MnC4H4O4·4H2O (No. 2); r2SCAN+U+rVV10 (remark: without LO-TO splitting); top optical phonon: 3478 cm⁻¹
YCoO3 (Pnma); r2SCAN+U; highest polar longitudinal frequency: 693 cm-1
ZrGa (I41/amd); DFT (r2SCAN); rms displacement along one axis at 0 K (Zr): 0.036 Å; rms displacement along one axis at 0 K (Ga): 0.039 Å
CaLaGa3S7 (No. 4); DFT (r2SCAN); strongest infrared line: 389 cm-1; strongest infrared line's intensity: 800 km/mol; total infrared intensity: 4664 km/mol; highest polar longitudinal frequency: 432 cm-1
2H-LiNbS2 (No. 194), valence-band holes; r2SCAN with spin–orbit coupling (remark: The undoped crystal's own electrons and holes change the coefficient by 10 μV/K or more up to 10¹⁸ per cm³ at 900 K, and the second set's often at heavier doping and lower temperature too. Those values hang on the gap, and on giving electrons and holes the same relaxation time. r2SCAN usually makes a gap too narrow. HSE06 gives these bands a gap of 1.13 eV); Seebeck coefficient at 300 K (doping 1e+18 per cm³): 417 μV/K; Seebeck coefficient at 300 K (doping 1e+19 per cm³): 224 μV/K; Seebeck coefficient at 300 K (doping 1e+20 per cm³): 76 μV/K
GaAlTe2 (No. 187); DFT (r2SCAN); powder d: 28.4 pm/V; largest d with pump and harmonic polarised alike: 41.2 pm/V; Miller ratio: 0.091 pm/V
potassium octafluorotantalate (No. 186); DFT (r2SCAN); refractive indices for light polarised (across c): 1.459; refractive indices for light polarised (along c): 1.464
Y3Ag4Ge4 (Immm); DFT (r2SCAN); resistivity at 300 K: 33.0 μΩ cm
BaAg6O4 (No. 52), evaluated at temperature T = 300 K; DFT (r2SCAN); lattice thermal conductivity: 0.57 W/(m K); isotopically pure lattice thermal conductivity: 0.57 W/(m K); lattice thermal conductivity in 100 nm grains: 0.55 W/(m K); lattice thermal diffusivity: 0.27 mm²/s; isochoric heat capacity: 2.11 MJ/(m³ K); heat capacity weighted anharmonic linewidth percent of frequency: 6.2
Tl2Hg2PdCl8 (No. 12); r2SCAN+rVV10; mean on site force constant (Tl): 23 N/m; mean on site force constant (Hg): 133 N/m; mean on site force constant (Pd): 231 N/m; mean on site force constant (Cl): 77 N/m
raspite-type lead tungstate; DFT (r2SCAN); static permittivity: 22.9 [measured: PbWO4 (I41/a): static permittivity 21.4 (ceramic, microwave frequency)]
beta-manganese monoboride; DFT (PBEsol); resistivity at 300 K (a): 28 μΩ cm; resistivity at 300 K (b): 34 μΩ cm; resistivity at 300 K (c): 18 μΩ cm [measured: resistivity 57 μΩ cm (293 K)]
silver gallium oxide (No. 33), evaluated at temperature T = 300 K; DFT (r2SCAN); cubic forces at classical thermal displacements percent of harmonic: 20; four phonon percent of heat carrying phonons scattering: 32; tunnelling percent of conductivity: 38
MnCu3 (Pm-3m); DFT (PBEsol); plasma energy (carriers by spin, each): 3.2 eV; states at Fermi level (carriers by spin, each): 0.31 per eV per atom; electron phonon coupling lambda (carriers by spin, each): 0.24; transport electron phonon coupling (carriers by spin, each): 0.27
BaHf2O5 (No. 12); DFT (r2SCAN); static permittivity: 26.7
BaCuScS3 (No. 63); DFT (r2SCAN); rms displacement along one axis at 0 K (Ba): 0.040 Å; rms displacement along one axis at 0 K (Cu): 0.050 Å; rms displacement along one axis at 0 K (Sc): 0.047 Å; rms displacement along one axis at 0 K (S): 0.050 Å